Computed values

| formula | symmetry | system | method | remark | result |
|---|---|---|---|---|---|
| Cd₂HgSeTe₂ | Cm, no. 8 | - | hybrid DFT (HSE06) | - | formation energy -0.53 eV per atom |
| Ba₂H₃I | P-3m1, no. 164 | (11-20)-oriented surface, 11.1 Å thick film | hybrid DFT (HSE06) | - | calculated lowest direct band-gap energy E_dir 3.282 eV |
| Ti3Co | Cmcm | neutral O interstitial, 24-atom cell | hybrid DFT (HSE06) | - | near-Fermi-level density of states (DOS, window half-width ≈ 0.4 eV) 0.694 states/eV per atom |
| KMnTe₂ | I-4m2, no. 119 | (100)-oriented surface, 10.7 Å thick film | DFT (PBEsol) | - | magnetic moment per atom 0.94 μB per atom |
| stibnite Sb2S3 | Pnma | As substituting for S (2-fold site), 1 in 24 | DFT-LDA | doubtful: it includes the strain energy of another functional's geometry | substitutional energy 1.83 eV |
| RbCrCl₃ | C2/c, no. 15 | substitutional Sb impurity at the Cr site (site 2 of 2), 1 in every 8 substituted | DFT (PBEsol) | not the ground state | net magnetic moment of the simulation cell (spin only) 29 Bohr magnetons; maximum atom-resolved spin moment 3.469 Bohr magnetons |
| LaBiO2Se | P21/m | (110) surface, 10.3 Å film | hybrid DFT (HSE06) | - | average nearest-neighbor distance ⟨d_NN⟩ 2.423 angstrom; z_max − z_min of the slab's atomic positions 8.632 angstrom; shortest interatomic distance 2.188 angstrom |
| TiNbZnSn | Pmmm, no. 47 | - | DFT (PBEsol) | - | near-Fermi-level density of states (DOS, window half-width ≈ 0.4 eV) 0.527 states/eV per atom |
| Cu₂InGaS₄ | I-42m, no. 121 | substitutional Pb impurity at the Cu site, 1 in every 8 substituted | DFT (r2SCAN) | - | substitutional energy 2.24 eV |
| indium germanate (In₂Ge₂O₇) | Fd-3m, no. 227 | substitutional Ru impurity at the Ge site, 1 in every 8 substituted | BEEF-vdW | doubtful: differences from other cells or methods may come from unequal k-meshes, smearings or other settings | maximum atom-resolved spin moment 1.497 Bohr magnetons |
| Ba₂MgAu | R3m, no. 160 | (11-20)-oriented surface, 14.2 Å thick film | DFT (r2SCAN) | - | E_vac − E_F 2.68 eV |
| LaYCu₂Si₂ | P-3m1, no. 164 | - | DFT (PBEsol) | - | formation energy -0.68 eV per atom |
| TaGeSb | P4/nmm, no. 129 | (100)-oriented surface, 11.1 Å thick film | DFT (PBEsol) | - | surface energy σ 1.64 J/m2 |
| LaPtNi₂Pd₂ | Cmmm, no. 65 | - | hybrid DFT (HSE06) | - | near-Fermi-level density of states (DOS, window half-width ≈ 0.4 eV) 0.570 states/eV per atom; alloy formation enthalpy from the Cmmm parent compounds LaPtPd₄ and LaPtNi₄ 101.8 meV atom⁻¹ |
| InNiSb | F-43m, no. 216 | (110)-oriented surface, 4.4 Å thick film | DFT (PBEsol) | - | near-Fermi-level density of states (DOS, window half-width ≈ 0.2 eV) 0.600 states/eV per atom |
| Y₄Zn₃Al | R-3m, no. 166 | (10-10)-oriented surface, 7.2 Å thick film | HSEsol | doubtful: it includes the strain energy of another functional's geometry | surface energy σ 1.40 J/m2 |